First-principles data

Ag₅(PO₄)Se (space group P4/nmm); r2SCAN meta-GGA; 298 K rms displacement ⟨u_c²⟩^(1/2) of silver atoms: 0.119 Å; 298 K rms displacement ⟨u_⊥c²⟩^(1/2) of silver atoms: 0.140 Å; 298 K rms displacement ⟨u_c²⟩^(1/2) of phosphorus atoms: 0.101 Å; 298 K rms displacement ⟨u_⊥c²⟩^(1/2) of phosphorus atoms: 0.086 Å; 298 K rms displacement ⟨u_c²⟩^(1/2) of oxygen atoms: 0.121 Å; 298 K rms displacement ⟨u_⊥c²⟩^(1/2) of oxygen atoms: 0.106 Å
zinc iron iridium oxide ZnFeIrO₆ (space group P-31c); r²SCAN+U; 298 K rms displacement ⟨u_c²⟩^(1/2) of oxygen atoms: 0.085 Å; 298 K rms displacement ⟨u_⊥c²⟩^(1/2) of oxygen atoms: 0.084 Å
barium tungsten nitride Ba₂WN₃ (space group P-1); r2SCAN meta-GGA; rms displacement u_rms of N along [100] at T = 298 K: 0.119 Å; N rms displacement from equilibrium along b, ⟨u_b²⟩^(1/2), at 298 K: 0.109 Å; 298 K rms displacement ⟨u_c²⟩^(1/2) of nitrogen atoms: 0.105 Å
lanthanum titanium oxide La₂Ti₄O₁₁ (space group C2/c); r2SCAN meta-GGA; rms displacement u_rms of La along [100] at T = 298 K: 0.080 Å; La rms displacement from equilibrium along b, ⟨u_b²⟩^(1/2), at 298 K: 0.078 Å; 298 K rms displacement ⟨u_c²⟩^(1/2) of lanthanum atoms: 0.067 Å; rms displacement u_rms of Ti along [100] at T = 298 K: 0.072 Å; Ti rms displacement from equilibrium along b, ⟨u_b²⟩^(1/2), at 298 K: 0.067 Å; 298 K rms displacement ⟨u_c²⟩^(1/2) of titanium atoms: 0.074 Å
barium gadolinium chloride Ba₂GdCl₇ (space group P2₁/c); r²SCAN+rVV10; rms displacement u_rms of Cl along [100] at T = 298 K: 0.154 Å; Cl rms displacement from equilibrium along b, ⟨u_b²⟩^(1/2), at 298 K: 0.136 Å; 298 K rms displacement ⟨u_c²⟩^(1/2) of chlorine atoms: 0.135 Å
calcium yttrium oxide CaY₂O₄ (space group Pnma); r2SCAN meta-GGA; rms displacement u_rms of Ca along [100] at T = 298 K: 0.091 Å; Ca rms displacement from equilibrium along b, ⟨u_b²⟩^(1/2), at 298 K: 0.098 Å; 298 K rms displacement ⟨u_c²⟩^(1/2) of calcium atoms: 0.089 Å; rms displacement u_rms of Y along [100] at T = 298 K: 0.071 Å; Y rms displacement from equilibrium along b, ⟨u_b²⟩^(1/2), at 298 K: 0.059 Å; 298 K rms displacement ⟨u_c²⟩^(1/2) of yttrium atoms: 0.068 Å
molybdenum fluoride MoF₅ (space group Pbcm); r²SCAN+U+rVV10; rms displacement u_rms of Mo along [100] at T = 298 K: 0.148 Å; Mo rms displacement from equilibrium along b, ⟨u_b²⟩^(1/2), at 298 K: 0.135 Å; 298 K rms displacement ⟨u_c²⟩^(1/2) of molybdenum atoms: 0.134 Å; rms displacement u_rms of F along [100] at T = 298 K: 0.201 Å; F rms displacement from equilibrium along b, ⟨u_b²⟩^(1/2), at 298 K: 0.193 Å; 298 K rms displacement ⟨u_c²⟩^(1/2) of fluorine atoms: 0.175 Å
ErCu₃O₂(SeO₃)₂Cl (space group Pmmn); r2SCAN meta-GGA; rms displacement u_rms of Se along [100] at T = 298 K: 0.084 Å; Se rms displacement from equilibrium along b, ⟨u_b²⟩^(1/2), at 298 K: 0.081 Å; 298 K rms displacement ⟨u_c²⟩^(1/2) of selenium atoms: 0.078 Å; rms displacement u_rms of Cl along [100] at T = 298 K: 0.239 Å; Cl rms displacement from equilibrium along b, ⟨u_b²⟩^(1/2), at 298 K: 0.194 Å; 298 K rms displacement ⟨u_c²⟩^(1/2) of chlorine atoms: 0.131 Å
zinc indium gallium oxide Zn₂InGaO₅ (space group P6₃/mmc); r2SCAN meta-GGA; 298 K rms displacement ⟨u_c²⟩^(1/2) of oxygen atoms: 0.078 Å; 298 K rms displacement ⟨u_⊥c²⟩^(1/2) of oxygen atoms: 0.078 Å
C₁₆H₁₀CdN₆S₂ (space group P-1); r²SCAN+rVV10; rms displacement u_rms of N along [100] at T = 298 K: 0.142 Å; N rms displacement from equilibrium along b, ⟨u_b²⟩^(1/2), at 298 K: 0.180 Å; 298 K rms displacement ⟨u_c²⟩^(1/2) of nitrogen atoms: 0.147 Å; rms displacement u_rms of H along [100] at T = 298 K: 0.201 Å; H rms displacement from equilibrium along b, ⟨u_b²⟩^(1/2), at 298 K: 0.243 Å; 298 K rms displacement ⟨u_c²⟩^(1/2) of hydrogen atoms: 0.168 Å
barium magnesium titanium nitride BaMg₃TiN₄ (space group Cm); r2SCAN meta-GGA; rms displacement u_rms of Ti along [100] at T = 298 K: 0.060 Å; Ti rms displacement from equilibrium along b, ⟨u_b²⟩^(1/2), at 298 K: 0.058 Å; 298 K rms displacement ⟨u_c²⟩^(1/2) of titanium atoms: 0.058 Å; rms displacement u_rms of N along [100] at T = 298 K: 0.078 Å; N rms displacement from equilibrium along b, ⟨u_b²⟩^(1/2), at 298 K: 0.071 Å; 298 K rms displacement ⟨u_c²⟩^(1/2) of nitrogen atoms: 0.077 Å
yttrium gold oxide YAuO₃ (space group P2₁/m); r2SCAN meta-GGA; rms displacement u_rms of O along [100] at T = 298 K: 0.088 Å; O rms displacement from equilibrium along b, ⟨u_b²⟩^(1/2), at 298 K: 0.070 Å; 298 K rms displacement ⟨u_c²⟩^(1/2) of oxygen atoms: 0.077 Å
K₂ZnP₂O₇ (space group P4₂/mnm); r2SCAN meta-GGA; 298 K rms displacement ⟨u_c²⟩^(1/2) of oxygen atoms: 0.105 Å; 298 K rms displacement ⟨u_⊥c²⟩^(1/2) of oxygen atoms: 0.115 Å
LuCuS2 (space group Pnma); r2SCAN meta-GGA; rms displacement u_rms of S along [100] at T = 298 K: 0.090 Å; S rms displacement from equilibrium along b, ⟨u_b²⟩^(1/2), at 298 K: 0.087 Å; 298 K rms displacement ⟨u_c²⟩^(1/2) of sulfur atoms: 0.089 Å
nickel gallium oxide NiGa₂O₄ (space group Imma); r²SCAN+U; rms displacement u_rms of O along [100] at T = 298 K: 0.067 Å; O rms displacement from equilibrium along b, ⟨u_b²⟩^(1/2), at 298 K: 0.066 Å; 298 K rms displacement ⟨u_c²⟩^(1/2) of oxygen atoms: 0.065 Å
potassium gadolinium sulfide KGdS₂ (space group R-3m); r²SCAN+rVV10; 298 K rms displacement ⟨u_c²⟩^(1/2) of potassium atoms: 0.108 Å; 298 K rms displacement ⟨u_⊥c²⟩^(1/2) of potassium atoms: 0.122 Å; 298 K rms displacement ⟨u_c²⟩^(1/2) of gadolinium atoms: 0.094 Å; 298 K rms displacement ⟨u_⊥c²⟩^(1/2) of gadolinium atoms: 0.077 Å; 298 K rms displacement ⟨u_c²⟩^(1/2) of sulfur atoms: 0.092 Å; 298 K rms displacement ⟨u_⊥c²⟩^(1/2) of sulfur atoms: 0.088 Å
Ba₂CoB₆O₁₂ (space group R-3); r²SCAN+U; 298 K rms displacement ⟨u_c²⟩^(1/2) of oxygen atoms: 0.139 Å; 298 K rms displacement ⟨u_⊥c²⟩^(1/2) of oxygen atoms: 0.082 Å
potassium iridium fluoride K₂IrF₆ (space group P-3m1); r2SCAN meta-GGA; 298 K rms displacement ⟨u_c²⟩^(1/2) of potassium atoms: 0.150 Å; 298 K rms displacement ⟨u_⊥c²⟩^(1/2) of potassium atoms: 0.146 Å; 298 K rms displacement ⟨u_c²⟩^(1/2) of iridium atoms: 0.116 Å; 298 K rms displacement ⟨u_⊥c²⟩^(1/2) of iridium atoms: 0.109 Å; 298 K rms displacement ⟨u_c²⟩^(1/2) of fluorine atoms: 0.157 Å; 298 K rms displacement ⟨u_⊥c²⟩^(1/2) of fluorine atoms: 0.160 Å
BaCaGa4O8 (space group Imm2); r2SCAN meta-GGA; rms displacement u_rms of Ga along [100] at T = 298 K: 0.080 Å; Ga rms displacement from equilibrium along b, ⟨u_b²⟩^(1/2), at 298 K: 0.072 Å; 298 K rms displacement ⟨u_c²⟩^(1/2) of gallium atoms: 0.076 Å; rms displacement u_rms of O along [100] at T = 298 K: 0.103 Å; O rms displacement from equilibrium along b, ⟨u_b²⟩^(1/2), at 298 K: 0.096 Å; 298 K rms displacement ⟨u_c²⟩^(1/2) of oxygen atoms: 0.098 Å
LaSF (space group P6₃/mmc); r2SCAN meta-GGA; 298 K rms displacement ⟨u_c²⟩^(1/2) of lanthanum atoms: 0.089 Å; 298 K rms displacement ⟨u_⊥c²⟩^(1/2) of lanthanum atoms: 0.073 Å; 298 K rms displacement ⟨u_c²⟩^(1/2) of sulfur atoms: 0.085 Å; 298 K rms displacement ⟨u_⊥c²⟩^(1/2) of sulfur atoms: 0.097 Å; 298 K rms displacement ⟨u_c²⟩^(1/2) of fluorine atoms: 0.129 Å; 298 K rms displacement ⟨u_⊥c²⟩^(1/2) of fluorine atoms: 0.085 Å
bismuth aluminum bromide BiAlBr₆ (space group P-1); r²SCAN+rVV10; rms displacement u_rms of Bi along [100] at T = 298 K: 0.158 Å; Bi rms displacement from equilibrium along b, ⟨u_b²⟩^(1/2), at 298 K: 0.156 Å; 298 K rms displacement ⟨u_c²⟩^(1/2) of bismuth atoms: 0.154 Å; rms displacement u_rms of Al along [100] at T = 298 K: 0.168 Å; Al rms displacement from equilibrium along b, ⟨u_b²⟩^(1/2), at 298 K: 0.151 Å; 298 K rms displacement ⟨u_c²⟩^(1/2) of aluminum atoms: 0.145 Å
G-La₂Si₂O₇; r2SCAN meta-GGA; rms displacement u_rms of O along [100] at T = 298 K: 0.105 Å; O rms displacement from equilibrium along b, ⟨u_b²⟩^(1/2), at 298 K: 0.102 Å; 298 K rms displacement ⟨u_c²⟩^(1/2) of oxygen atoms: 0.096 Å
holmium chromium oxide HoCrO₃ (space group Pnma); r²SCAN+U; rms displacement u_rms of Ho along [100] at T = 298 K: 0.057 Å; Ho rms displacement from equilibrium along b, ⟨u_b²⟩^(1/2), at 298 K: 0.064 Å; 298 K rms displacement ⟨u_c²⟩^(1/2) of holmium atoms: 0.063 Å; rms displacement u_rms of Cr along [100] at T = 298 K: 0.052 Å; Cr rms displacement from equilibrium along b, ⟨u_b²⟩^(1/2), at 298 K: 0.052 Å; 298 K rms displacement ⟨u_c²⟩^(1/2) of chromium atoms: 0.053 Å
strontium magnesium arsenide SrMg₂As₂ (space group P-3m1); r²SCAN+rVV10; 298 K rms displacement ⟨u_c²⟩^(1/2) of strontium atoms: 0.092 Å; 298 K rms displacement ⟨u_⊥c²⟩^(1/2) of strontium atoms: 0.093 Å; 298 K rms displacement ⟨u_c²⟩^(1/2) of magnesium atoms: 0.094 Å; 298 K rms displacement ⟨u_⊥c²⟩^(1/2) of magnesium atoms: 0.096 Å; 298 K rms displacement ⟨u_c²⟩^(1/2) of arsenic atoms: 0.085 Å; 298 K rms displacement ⟨u_⊥c²⟩^(1/2) of arsenic atoms: 0.084 Å
Ba₂RuO₂Se₂ (space group C2/m); r2SCAN meta-GGA; rms displacement u_rms of Ba along [100] at T = 298 K: 0.094 Å; Ba rms displacement from equilibrium along b, ⟨u_b²⟩^(1/2), at 298 K: 0.088 Å; 298 K rms displacement ⟨u_c²⟩^(1/2) of barium atoms: 0.097 Å; rms displacement u_rms of Ru along [100] at T = 298 K: 0.069 Å; Ru rms displacement from equilibrium along b, ⟨u_b²⟩^(1/2), at 298 K: 0.077 Å; 298 K rms displacement ⟨u_c²⟩^(1/2) of ruthenium atoms: 0.081 Å
Cu₂NiSiS₄ (space group Fmm2); r2SCAN meta-GGA; rms displacement u_rms of Cu along [100] at T = 298 K: 0.115 Å; Cu rms displacement from equilibrium along b, ⟨u_b²⟩^(1/2), at 298 K: 0.113 Å; 298 K rms displacement ⟨u_c²⟩^(1/2) of copper atoms: 0.111 Å; rms displacement u_rms of Ni along [100] at T = 298 K: 0.096 Å; Ni rms displacement from equilibrium along b, ⟨u_b²⟩^(1/2), at 298 K: 0.092 Å; 298 K rms displacement ⟨u_c²⟩^(1/2) of nickel atoms: 0.106 Å
LiGaS2 (space group Pna21); r2SCAN meta-GGA; rms displacement u_rms of S along [100] at T = 298 K: 0.107 Å; S rms displacement from equilibrium along b, ⟨u_b²⟩^(1/2), at 298 K: 0.102 Å; 298 K rms displacement ⟨u_c²⟩^(1/2) of sulfur atoms: 0.104 Å
Ba3Se4I2 (space group C2/c); r²SCAN+rVV10; rms displacement u_rms of I along [100] at T = 298 K: 0.166 Å; I rms displacement from equilibrium along b, ⟨u_b²⟩^(1/2), at 298 K: 0.134 Å; 298 K rms displacement ⟨u_c²⟩^(1/2) of iodine atoms: 0.169 Å
Sc₃GeSe₂ (space group Immm); r2SCAN meta-GGA; rms displacement u_rms of Sc along [100] at T = 298 K: 0.086 Å; Sc rms displacement from equilibrium along b, ⟨u_b²⟩^(1/2), at 298 K: 0.083 Å; 298 K rms displacement ⟨u_c²⟩^(1/2) of scandium atoms: 0.085 Å; rms displacement u_rms of Ge along [100] at T = 298 K: 0.075 Å; Ge rms displacement from equilibrium along b, ⟨u_b²⟩^(1/2), at 298 K: 0.074 Å; 298 K rms displacement ⟨u_c²⟩^(1/2) of germanium atoms: 0.075 Å
calcium gallium sulfide CaGa₂S₄ (space group Cccm); r2SCAN meta-GGA; rms displacement u_rms of Ca along [100] at T = 298 K: 0.134 Å; Ca rms displacement from equilibrium along b, ⟨u_b²⟩^(1/2), at 298 K: 0.117 Å; 298 K rms displacement ⟨u_c²⟩^(1/2) of calcium atoms: 0.110 Å; rms displacement u_rms of Ga along [100] at T = 298 K: 0.078 Å; Ga rms displacement from equilibrium along b, ⟨u_b²⟩^(1/2), at 298 K: 0.105 Å; 298 K rms displacement ⟨u_c²⟩^(1/2) of gallium atoms: 0.106 Å
copper chromium tin sulfide CuCrSnS₄ (space group Imma); r2SCAN meta-GGA; rms displacement u_rms of Sn along [100] at T = 298 K: 0.088 Å; Sn rms displacement from equilibrium along b, ⟨u_b²⟩^(1/2), at 298 K: 0.076 Å; 298 K rms displacement ⟨u_c²⟩^(1/2) of tin atoms: 0.080 Å; rms displacement u_rms of S along [100] at T = 298 K: 0.079 Å; S rms displacement from equilibrium along b, ⟨u_b²⟩^(1/2), at 298 K: 0.080 Å; 298 K rms displacement ⟨u_c²⟩^(1/2) of sulfur atoms: 0.079 Å
ZnScGaO4 (space group Imma); r2SCAN meta-GGA; rms displacement u_rms of Ga along [100] at T = 298 K: 0.062 Å; Ga rms displacement from equilibrium along b, ⟨u_b²⟩^(1/2), at 298 K: 0.072 Å; 298 K rms displacement ⟨u_c²⟩^(1/2) of gallium atoms: 0.065 Å; rms displacement u_rms of O along [100] at T = 298 K: 0.069 Å; O rms displacement from equilibrium along b, ⟨u_b²⟩^(1/2), at 298 K: 0.071 Å; 298 K rms displacement ⟨u_c²⟩^(1/2) of oxygen atoms: 0.070 Å